At the PET-MAD-S 1.6 (machine-learned potential) level, ordered In0.625Al0.125Ga0.25P0.125As0.875 (Pm, monoclinic) (biaxially strained by -4.5% in the (100) plane) shows a strain energy of 40.69 meV/atom and a mean in-plane stress (negative in compression) of -5.778 GPa. At the DFT (PBEsol) level, LaIn2O4 (Cmcm) shows a D(E) averaged from about 0.4 eV below to about 0.4 eV above EF of 0.237 states/eV per atom, a G_VRH of 43.58 GPa, a Hill-averaged Young's modulus of 118.1 GPa, a polycrystalline Poisson's ratio ν (Hill average) of 0.355, a polycrystalline longitudinal sound velocity of 5.183 km s⁻¹ and a polycrystalline shear wave velocity of 2.454 km s⁻¹.